Simulation summary

orthorhombic Ba2La2O5 [Pnma, #62] / HSE06 with spin-orbit coupling where it matters, at 300 K / electron density-of-states effective mass (HSE06): 0.52 m0
RbNaCoO3 [C2/c] / r2SCAN+U / mean free path at which the normalized cumulative κph reaches 0.5 at 300 K in r²SCAN+U BTE calculations: 13.8 nm / Γ_4ph/Γ_total of heat-carrying phonons at 300 K (r2SCAN+U, BTE): 10.1 % / relative increase in r²SCAN+U κph at T = 300 K with isotope scattering switched off: 0.34 %